- (11-1) Cu2Al2Te3S surface in C2, Al termination above Te, from the bulk band edges: HSE06 conduction band minimum below the vacuum level 3.48 eV
- Ca4PdO6 in R-3c, (10-11) surface, ending in O over 2 Ca, from the bulk band edges: r2SCAN conduction band minimum below the vacuum level 1.82 eV
- K3HSe2O8 in C2/c, (20-1) surface, ending in half a plane of H over O, from the bulk band edges: HSE06 conduction band minimum below the vacuum level 2.44 eV
- (110) Bi13O20 surface in I23, half a plane of Bi termination above 3 O, from the bulk band edges: HSE06 conduction band minimum below the vacuum level 3.83 eV
- (111) B1 CsH surface, half a plane of Cs termination above H, from the bulk band edges: r2SCAN+rVV10 conduction band minimum below the vacuum level -0.61 eV
- (110) Ag2InGaTe2Se2 surface in C2, Ag termination above Te, from the bulk band edges: HSE06 conduction band minimum below the vacuum level 4.44 eV
- TeOF2 in P21, (100) surface, ending in half a plane of F over Te, from the bulk band edges: HSE06 conduction band minimum below the vacuum level 2.73 eV
- Ba2Ag2NiO2Se2 in I4/mmm, (001) surface, ending in half a plane of Se over Ba, from the bulk band edges: r2SCAN conduction band minimum below the vacuum level 4.32 eV
- KTl2MoF6 in Fm-3m, (110) surface, ending in 2 F over KTl2MoF2, from the bulk band edges: HSE06 conduction band minimum below the vacuum level 2.34 eV
- (110) GaO surface in Imm2, O termination above Ga, from the bulk band edges: r2SCAN conduction band minimum below the vacuum level 3.66 eV
- (101) SrGe2 surface in Pnma, SrGe2 termination above Ge, from the bulk band edges: r2SCAN conduction band minimum below the vacuum level 3.37 eV
- C3H5LiO4 in P21/c, (010) surface, ending in H over O, from the bulk band edges: HSE06 conduction band minimum below the vacuum level 0.60 eV
- C10H8Cl2N2OPb in C2, (101) surface, ending in H over H and HCl, from the bulk band edges: r2SCAN+rVV10 conduction band minimum below the vacuum level 3.39 eV
- BiAlS3 in P21/c, (10-1) surface, ending in S over S and S, from the bulk band edges: r2SCAN+rVV10 conduction band minimum below the vacuum level 4.13 eV
- (011) CuGaSeS surface in I212121, Cu termination above Se, from the bulk band edges: HSE06 conduction band minimum below the vacuum level 3.92 eV
- (100) type-II clathrate Ge surface, 2 Ge termination above 4 Ge, from the bulk band edges: HSE06 conduction band minimum below the vacuum level 4.23 eV; vs experimental value: Ge (cubic, Fd-3m): electron affinity 4 eV